With DFT-r2SCAN, we obtain for o-ZrRuP an elastic shear modulus of 115 GPa, an E-modulus of 295 GPa, a Poisson's ratio ν of 0.28, a crystallographic density Dx of 8.10 g/cc, a bulk modulus under hydrostatic loading of 221 GPa and a universal elastic anisotropy (AU) of 0.10.
Calculations on the europium bismuth oxide Eu4Bi2O [I4/mmm] with r2SCAN+rVV10 yield an absorption cross section per unit volume of a small sphere in water from 400 to 700 nm of 10 μm²/μm³ and an absorption cross section per unit volume of a small sphere in water from 700 to 1350 nm of 6.0 μm²/μm³.